Mo4S4SeTe3 (Pm); optB88-vdW (remark: doubtful: it includes the strain energy of another functional's geometry); formation energy -0.7 eV/atom
ZrCr4P2 (P4_2/mnm); PBE; formation energy -0.6 eV/atom
MoZrCN (P4/mmm); PET-OMAD-S (machine-learned potential); formation energy -0.9 eV/atom
epsilon-tantalum nitride (P-62m); PW91; formation energy -1.5 eV/atom [experiment: TaN (phase not stated): formation enthalpy -252.4 kJ/mol (298 K)]